Within r2SCAN meta-GGA, wurtzite GaAs is found to have a ΔE (rock salt − this phase) of 408 meV per atom.

Within r2SCAN+rVV10, actinium phosphide (AcP) (P63/mmc) is found to have a ΔE (rock salt − this phase) of -261 meV per atom.